Simulation summary

Q: What does r²SCAN give for BaSr4Al5Sn (P-6m2)?
A: The bulk resistivity times mean free path along the axis where the product is largest is 36.6 ×10⁻¹⁶ Ω m².

Q: What does r²SCAN give for Fe13Co3 (Amm2)?
A: The bulk resistivity times mean free path along the axis where the product is largest is 10.8 ×10⁻¹⁶ Ω m² and the degree of spin polarization of the current is 62 %.

Q: What does r²SCAN give for SrAu2Al2 (P4/nmm)?
A: The bulk resistivity times mean free path along the axis where the product is largest is 32.6 ×10⁻¹⁶ Ω m².

Task: estimate the r²SCAN result for La3Al2Ge4 (C2/m).
Answer: bulk resistivity times mean free path along the axis where the product is largest 30.3 ×10⁻¹⁶ Ω m²

Task: estimate the r²SCAN result for Ni3Au2Sn2 (R-3m).
Answer: bulk resistivity times mean free path along the axis where the product is largest 14.5 ×10⁻¹⁶ Ω m²

Task: estimate the r²SCAN+rVV10 result for SnP15 (P-1).
Answer: bulk resistivity times mean free path along the axis where the product is largest 439 ×10⁻¹⁶ Ω m²

Task: estimate the r²SCAN result for Sc4BiP2 (Cmcm).
Answer: bulk resistivity times mean free path along the axis where the product is largest 88.5 ×10⁻¹⁶ Ω m²

Task: estimate the r²SCAN result for Y2IrAgC (P4/mmm).
Answer: bulk resistivity times mean free path along the axis where the product is largest 22.3 ×10⁻¹⁶ Ω m²